{"compound": "intermetallic LaAgMgIn4", "space_group": "P4/mmm, #123", "method": "GGA-PBEsol", "DOS near E_F (about ±0.4 eV) [states/eV per atom]": 0.413, "G_VRH [GPa]": 31.95, "E_VRH [GPa]": 81.19, "C11 [GPa]": 100.6, "C12 [GPa]": 25.50, "C13 [GPa]": 41.92}
{"compound": "δ-Ni2Al3", "method": "OFR2", "calculated bandgap energy [eV]": 0.00}
{"compound": "Cs2Ac2SeS3", "space_group": "Pm, #6", "method": "r²SCAN", "ΔH_f [eV/atom]": -2.17}
{"compound": "intermetallic Sc4HfTiIn6", "space_group": "I4/mmm, #139", "method": "GGA-PBEsol", "remark": "doubtful: the cells may be in different spin or electronic states, so their differences needn't come from the stated change", "highest phonon frequency at q = 0 for the cell used in the calculation [cm-1]": 250.0, "Sc2HfIn3–Sc2TiIn3 mixing energy (P4/mmm endmembers as reference) [meV/atom]": -0.166}